With r2SCAN, we obtain for the Zn_Al–V_O center in alpha-Al2O3 (R-3c, No. 167) (most stable geometry for each charge state) (remark: not checked against measurements) a relaxation volume for q = +1, E_F at the VBM of 5.6 Å3, a defect relaxation volume in charge state +1 at E_F = E_CBM of 13.5 Å3, a formation energy shift per percent of tensile biaxial (001) strain, q = +1, at E_F = E_V of -70 meV/%, a dE_f/dε for uniaxial stress ∥ [100] (ε > 0 in tension, q = +1, E_F = E_VBM, min. over orientations) of -53 meV/% and a max. dE_f/dε over orientations (uniaxial stress ∥ [100], tensile ε > 0, q = +1, E_F = E_VBM) of 20 meV/%.
Calculations on palladium diffusing by the vacancy mechanism in AlTi2C (P63/mmc, No. 194) (substitutional on the Al site, paired with V_Al) with r2SCAN (remark: not checked against measurements; activation energies built on it missed their lab check) yield a migration energy in the (001) plane of 0.89 eV and a highest saddle-point energy for solute jumps, relative to the most stable solute–vacancy pair of 0.23 eV.
With RPBE ΔSCF on r2SCAN+rVV10 geometries, we obtain for an F atom (bonded to Mo; F-Mo 1.86 Å; one of 2 alike) of intact adsorbed MoF6 on clean Al(111) (adsorption density 0.91 nm⁻²) (remark: its lab check passed, but had no case like this; at best metastable, as a reacted form is lower; a charge-transfer final state, so the main line may lie higher) a F 1s core-level binding energy relative to E_F (calibrated against one experimental peak) of 683.69 eV.
Calculations on oxygen interstitial (O_i) in a-In-Ga-Zn-O with In:Ga:Zn = 2:1:2 (charge -2, as an oxide ion, with O bonded to Ga at 1.95 Å, In at 2.13 Å, In at 2.19 Å) with r2SCAN (remark: a learned potential made the glass) yield a highest harmonic vibrational frequency of the defect atoms (host fixed) of 504 cm-1 and a net atomic charge of that O from Bader analysis of -1.31 e.
With binary-encounter-Bethe (BEB) theory on G0W0 levels//ωB97X-D3(BJ), we obtain for gaseous MeSH (name: methanethiol) (remark: not checked against measurements) an electron energy at the ionization cross section maximum of 66 eV.
With RPBE//rev-vdW-DF2, we obtain for H2O adsorbed on Mo(110) precovered with 2.9 (CH3)3CN per nm² (1.75 nm² cell) (remark: the same calculation in rev-vdW-DF2 missed its lab check on clean surfaces; the clean surface's cell may differ in width) a ΔE_ads relative to the clean surface (positive = weaker adsorption) of 0.37 eV.
Calculations on the H interstitial near the amorphous HfO2/monolayer MoS2 interface (0.4 Å from interface 2 on the monolayer MoS2 side, q = +1: bonded to 1 O, q = -1: bonded to 1 S) with HISS (remark: one site in one model; the same calculation in HSE06 missed its lab check) yield an effective electron correlation energy, U_eff, of the defect in charge state 0 of -2.63 eV.
Calculations on the decomposition of surface-bound HCOOH to surface-bound COOH and H on Ru(10-15) with 5.9 coadsorbed C2H5 per nm² (periodic surface cell of 1.35 square nanometres) with RPBE//rev-vdW-DF2 (remark: the layer has a lower arrangement that the search missed; the search may have missed a lower arrangement of the layer; the clean surface's value is doubtful) yield a TS energy shift, covered minus clean surface, gas-referenced of 2.20 eV.